HSE06 predicts that ordered LiTlSe1.5S0.5 (space group C2) has a calculated E_gap of 1.71 eV.

r²SCAN gives ordered Mg2RhGa0.5Al0.5 (space group P-6m2) a rigidity modulus of 36.9 GPa, a Young's modulus of 97.1 GPa, a Poisson's ratio ν of 0.32, a D_calc of 4.74 g/cm3, a bulk modulus of 84.2 GPa and an elastic anisotropy index Aᵁ of 0.21.